Simulation summary

transition-state theory on HSE06-D3(BJ)//r²SCAN+rVV10 gives the etch step (*O)3Si(OCH3) + HF(g) + H2O(g) → (*O)3SiF + CH3OH(g) + H2O(g) (HF replacing OCH3, with H2O as the proton's relay) on low-cristobalite SiO2(101) with 4.9 OCH3 per square nanometre (1.63 nm² surface cell) (remark: r2SCAN+rVV10 missed its lab check on barriers) a log10 of the rate constant in s⁻¹ for reaction from the adsorbed state at 25 °C of -6.0, a log10 of the rate constant in s⁻¹ for reaction from the adsorbed state at 250 °C of 1.3 and a log10 of the rate constant in s⁻¹ for reaction from the adsorbed state at 600 °C of 5.1.
transition-state theory on r²SCAN+rVV10 gives the reaction Si-H* + PCl3 → Si-PCl2* + HCl (ligand exchange on a hydrogen-ended surface) on hydrogen-passivated Si(100)-2×1 surface with one H bonded to each dimer Si atom (1.18 nm² supercell) (remark: not checked against measurements; a lower path may exist) a log10 of the rate constant (s⁻¹) for reaction from the adsorbed state at 300 °C of -3.1 and a log10 of the rate constant (s⁻¹) for reaction from the adsorbed state at 400 °C of -0.7.
transition-state theory on r²SCAN+rVV10 predicts that the reaction N-H* + W(NtBu)2(NMe2)2 → N-W(NtBu)(NHtBu)(NMe2)2* (addition across a double bond) on β-Si3N4(0001) with 6.0 NH2 and 6.0 NH per nm² (1.50 nm² cell) (remark: not checked against measurements) has a log10 of the rate constant (s⁻¹) for reaction from the adsorbed state at 100 °C of -10.2, a log10 of the rate constant (s⁻¹) for reaction from the adsorbed state at 200 °C of -5.3, a log10 of the rate constant (s⁻¹) for reaction from the adsorbed state at 300 °C of -2.1 and a log10 of the rate constant (s⁻¹) for reaction from the adsorbed state at 400 °C of 0.1.
transition-state theory on HSE06-D3(BJ)//r²SCAN+rVV10 with a ωB97M-V cluster correction predicts that the reaction AlCl3(g) → AlCl2* + Cl* (dissociative adsorption) at two bonded surface atoms (bare Ge and bare Ge) on otherwise hydrogen-covered germanium (110) surface (1.36 nm² surface cell) (remark: r2SCAN+rVV10 missed its lab check on barriers) has a log10 of the rate constant in s⁻¹ from the adsorbed state at 300 °C of 10.8, a log10 of the rate constant in s⁻¹ from the adsorbed state at 400 °C of 11.1 and a log10 of the rate constant in s⁻¹ from the adsorbed state at 500 °C of 11.3.